Computed values

compound; symmetry; case; theory; remark; result; expt.
NbOI₃; No. 5; mobile electrons; HSE06 with spin–orbit coupling; -; "thermopower at 600 K for a doping level of 1e+18 cm⁻³ -739 uV/K; thermopower at 600 K for a doping level of 1e+19 cm⁻³ -540 uV/K; thermopower at 600 K for a doping level of 1e+20 cm⁻³ -341 uV/K; thermopower at 600 K for a doping level of 1e+21 cm⁻³ -137 uV/K"; -
AgZn₂InS₄; No. 121; p-type carriers; r²SCAN with spin–orbit coupling; -; "max. power factor/τ (T = 300 K) 18 ×10¹⁰ W/(m K² s); max. power factor/τ (T = 600 K) 51 ×10¹⁰ W/(m K² s); max. power factor/τ (T = 900 K) 72 ×10¹⁰ W/(m K² s)"; -
KMgPO₄·H₂O; No. 31; mobile electrons; HSE06 with spin–orbit coupling; -; "thermopower at 900 K for a doping level of 1e+18 cm⁻³ -541 uV/K; thermopower at 900 K for a doping level of 1e+19 cm⁻³ -344 uV/K; thermopower at 900 K for a doping level of 1e+20 cm⁻³ -161 uV/K"; -
Ag₃AsO₄; No. 218; mobile electrons; HSE06 with spin–orbit coupling; -; "thermopower at 300 K for a doping level of 1e+18 cm⁻³ -348 uV/K; thermopower at 300 K for a doping level of 1e+19 cm⁻³ -164 uV/K; thermopower at 300 K for a doping level of 1e+20 cm⁻³ -46 uV/K"; -
K₂FeF₅·H₂O; No. 15; -; r²SCAN+U and HSE06; -; "frequency of the strongest IR mode 3255 cm-1; maximum IR mode intensity 3335 km/mol; ΣI_IR 6751 km/mol; highest longitudinal-optic (LO) polar mode frequency 3338 cm-1"; -
BaSm₂O₄; No. 62; -; r²SCAN; 4f levels left out; "hull distance 0.0 meV/atom; density 7.19 g/cc"; -
Ti₃Si; No. 86; -; r²SCAN; -; "highest lattice vibrational frequency 401 cm-1; average phonon wavenumber 235 cm-1; first-moment Debye temperature 451 K; largest phonon band gap 61 cm-1; zero-point vibrational energy (ZPVE) 43.7 meV/atom; specific heat cv at 298 K 0.517 J/g·K"; -
Cu₃VTe₃Se; No. 160; -; r²SCAN; without LO-TO splitting; ω_max(Γ) 329 cm-1; -
ZnSnSb₂; No. 122; -; r²SCAN+rVV10; -; "hull distance 0.0 meV/atom; atomisation energy per atom 2.77 eV atom⁻¹; density 5.72 g/cc; formation energy per atom including spin-orbit coupling -0.082 eV atom⁻¹"; density 5.752 g/cm³ (chalcopyrite, X-ray)
KHo₂CuSe₄; No. 63; 600 K; r²SCAN+rVV10; -; "50% thermal conductivity accumulation frequency at 100 nm grain size 42 cm-1; 90% thermal conductivity accumulation frequency at 100 nm grain size 93 cm-1"; -
BaCaGeS₄; No. 11; mobile electrons; HSE06 with spin–orbit coupling; -; "thermopower at 300 K for a doping level of 1e+18 cm⁻³ -470 uV/K; thermopower at 300 K for a doping level of 1e+19 cm⁻³ -276 uV/K; thermopower at 300 K for a doping level of 1e+20 cm⁻³ -120 uV/K; thermopower at 300 K for a doping level of 1e+21 cm⁻³ -56 uV/K"; -
SrCaMgSbAs; No. 36; -; r²SCAN and r²SCAN+rVV10; signs depend on the cell's orientation; "electrooptic constant r33 1.81 pm/V; electrooptic constant r51 1.54 pm/V; electrooptic constant r23 -0.97 pm/V; electrooptic constant r13 0.76 pm/V; electrooptic constant r42 -0.48 pm/V"; -